First-principles data

- SiTe2 (space group R3): r²SCAN+rVV10 bulk modulus B 17 GPa
- CaSm2NiO6 (space group P21/c): hybrid DFT (HSE06) (remark: 4f levels left out) calculated E_g (direct) 3.27 eV, bandgap calculated with spin–orbit coupling (SOC) 3.17 eV
- W7Re2B4C7 (space group Pmm2): DFT (r2SCAN) average energy of a set of vacancies 3.90 eV
- MgNb2O6 (space group C2/c), ion: O, by: vacancy, directions: 1: HSE06 (on a learned potential's structures, which DFT didn't relax again where its forces were small, with any size correction from that potential's own relaxations, and in HSE06's lattice) (remark: here with no correction for the supercell's size) HSE06 hybrid-functional diffusion barrier of oxygen vacancies along the easiest route 0.46 eV
- B2 PdIn: DFT (r2SCAN) modulus of elasticity in shear 35 GPa, Young's modulus 97 GPa
- Ba3SnO (space group Imma): r²SCAN+rVV10 modulus of elasticity in shear 27 GPa, Young's modulus 66 GPa
- ScAl(BO3)2 (space group R-3): DFT (r2SCAN) E_form -3.12 eV/atom
- Ca2PbZrO6(10-14) (space group R-3): DFT (r2SCAN) surface energy per unit area 1.05 J m⁻²
- ordered Bi2Te1.5Se1.5 (space group R3m): r²SCAN+rVV10 volume per atom 32.0 Å^3/atom
- Rb2MgZn2Si2H12 (space group R-3m): hybrid DFT (HSE06) calculated E_g (direct) 3.88 eV
- RbKPbSnBr2Cl4 (space group P-1), (-111) surface: r²SCAN+rVV10 surface energy per unit area 0.23 J m⁻²
- NbS3-I: the study of doping limits (r²SCAN+rVV10, against HSE06's band edges) n-type doping limit below the conduction band minimum -0.35 eV, p-type pinning energy relative to the VBM 0.04 eV, lesser of the p-type doping limit above E_V and the n-type doping limit below E_C -0.35 eV
- FeNi4N (space group Cmmm): DFT (r2SCAN) (remark: the magnetic order is undecided) magnetic moment per atom 0.00 μB per atom
- SnNbS2 (space group P63/mmc): DFT (r2SCAN) calculated band-gap energy 0.00 eV
- LiCu4Mg9BeGa5Te20 (space group I-4): derived from HSE06, and from the study of doping limits (r²SCAN+rVV10, against HSE06's band edges) energy difference between the n-type and p-type doping limits 0.51 eV
- KBaSnTaO6 (space group F-43m): a calculation of effective masses (r²SCAN on HSE06's structure, without spin-orbit coupling) separation ΔE between the top valence band and the next lower band at the hole band edge 0.00 eV
- LaNbO4 (space group C2/c): r²SCAN+rVV10 volume per atom 13.7 Å^3/atom
- MoIr5Pt3 (space group R-3m): DFT-PBEsol volume per atom 14.5 Å^3/atom
- AgCd2InSe4 (space group I-42m): HSEsol volume per atom 27.5 Å^3/atom
- Cs2PdTe2(130) (space group C2/m): DFT (r2SCAN) surface energy per unit area 0.30 J m⁻²
- Zn2Be2Se3S (space group C2): hybrid DFT (HSE06) calculated E_g (direct) 3.58 eV
- CaSnTeSe(110) (space group P4/mmm): r²SCAN+rVV10 surface energy per unit area 0.39 J m⁻²
- Ge3Te2O12 (space group P21/c): hybrid DFT (HSE06) magnetic moment per atom 0.00 μB per atom
- AcAsS(100) (space group Pnma): DFT (r2SCAN) surface energy per unit area 0.67 J m⁻²